formula; space group; method; result
monoclinic LaRhSn; C2/m; r²SCAN; "5d orbital population per La atom (occupied states) 2.1; La 5d-band center vs. E_F (occupied states) -2.79 eV; 4f orbital population per La atom (occupied states) 0.2; La 4f-band center vs. E_F (occupied states) -2.17 eV; 4d orbital population per Rh atom (occupied states) 8.4; Rh 4d-band center vs. E_F (occupied states) -2.87 eV"
trigonal RbMgUCl6; P-31c; r2SCAN+U; "4p orbital population per Rb atom (occupied states) 6.0; occupied Rb 4p band center relative to the valence band maximum -11.32 eV; 6d orbital population per U atom (occupied states) 1.6; 5f orbital population per U atom (occupied states) 3.2; occupied U 5f band center relative to the valence band maximum -0.06 eV; 3p orbital population per Cl atom (occupied states) 5.6"
rhombohedral ScNb3(PO4)6; R3; r²SCAN; "2p orbital population per O atom (occupied states) 5.0; occupied O 2p band center relative to the valence band maximum -2.84 eV"
cubic RbCaIrH6; F-43m; r²SCAN; "4p orbital population per Rb atom (occupied states) 6.0; occupied Rb 4p band center relative to the valence band maximum -8.84 eV; 5d orbital population per Ir atom (occupied states) 8.2; occupied Ir 5d band center relative to the valence band maximum -1.06 eV; 1s orbital population per H atom (occupied states) 1.3; occupied H 1s band center relative to the valence band maximum -2.16 eV"
monoclinic Pd4Cu3Au2; C2/m; r²SCAN; "4d orbital population per Pd atom (occupied states) 9.4; Pd 4d-band center vs. E_F (occupied states) -2.35 eV; 3d orbital population per Cu atom (occupied states) 9.8; Cu 3d-band center vs. E_F (occupied states) -2.08 eV; 5d orbital population per Au atom (occupied states) 9.7; Au 5d-band center vs. E_F (occupied states) -4.32 eV"
orthorhombic C11H8N2; Fdd2; r2SCAN+rVV10; "2p orbital population per C atom (occupied states) 2.8; occupied C 2p band center relative to the valence band maximum -4.91 eV; 1s orbital population per H atom (occupied states) 0.7; occupied H 1s band center relative to the valence band maximum -6.25 eV; 2p orbital population per N atom (occupied states) 3.3; occupied N 2p band center relative to the valence band maximum -4.38 eV"
monoclinic zirconium titanate; P2/c; r²SCAN; "4d orbital population per Zr atom (occupied states) 1.7; occupied Zr 4d band center relative to the valence band maximum -3.27 eV; 3d orbital population per Ti atom (occupied states) 1.9; occupied Ti 3d band center relative to the valence band maximum -3.10 eV; 2p orbital population per O atom (occupied states) 4.9; occupied O 2p band center relative to the valence band maximum -2.31 eV"
Al2Te5; C2/m; r2SCAN+rVV10; "3p orbital population per Al atom (occupied states) 1.8; 5s orbital population per Te atom (occupied states) 1.8; occupied Te 5s band center relative to the valence band maximum -10.92 eV; 5p orbital population per Te atom (occupied states) 4.2; occupied Te 5p band center relative to the valence band maximum -2.63 eV"